DFT results

crystal, symmetry, theory, remark, result
monoclinic palladium boride (Pd4B), C2/c, DFT-r2SCAN, -, C44 40.7 GPa; C55 37.2 GPa; C66 35.2 GPa; C15 -0.8 GPa; C25 -5.8 GPa; C35 -9.4 GPa
NaCuPO4, P21/c, DFT-r2SCAN, -, electron DOS effective mass 12 m₀; conduction-band effective DOS at 300 K 1.1e+21 cm⁻³; energy distance to the next-lowest conduction band with the same spin orientation 0.23 eV; hole effective mass 3.6 m₀; density of states effective mass of holes 3.4 m₀; VB effective density of states at 300 K 1.6e+20 cm⁻³
AgZn3InS5, P1, GW (G0W0@r2SCAN), -, calculated minimum vertical gap between the valence and conduction bands 2.60 eV; spectral weight of the quasiparticle peak at the VBM 0.77; quasiparticle weight at the conduction band minimum 0.80; calculated band-gap energy (incl. SOC) 2.60 eV; calculated lowest direct energy gap with spin–orbit effects 2.60 eV
tetragonal Sr3AsBrCl2, P4/mmm, DFT-HSE06, -, calculated E_gap 2.2 eV
triclinic DyPSeS3, P-1, r2SCAN+rVV10, -, density of states effective mass of holes 1.8 m₀; VB effective density of states at 300 K 5.9e+19 cm⁻³; E(VB) − E(VB−1) 0.24 eV
Gd2CoSn4, Amm2, DFT-r2SCAN, -, magnitude of the Gd spin magnetic moment with spin-orbit coupling 7.14 μB; magnitude of the Co spin magnetic moment with spin-orbit coupling 0.86 μB
ScPtSi3, P2/m, DFT-r2SCAN, "metallic, and in good metals electrons carry most of the heat", K/μ 2.15; longitudinal elastic wave velocity (vl) 5.79 km s⁻¹; transverse elastic wave velocity vt 3.10 km s⁻¹; Debye-averaged speed of sound 3.47 km s⁻¹; Debye temperature TD 403 K; glass limit of κ_lat 1.0 W m-1 K-1
orthorhombic intermetallic LaAgAl3, Cmcm, DFT-r2SCAN, -, volume-normalised absorption cross-section of a small spherical particle in water over 400–700 nm 14 μm²/μm³; volume-normalised absorption cross-section of a small spherical particle in water over 700–1350 nm 5.0 μm²/μm³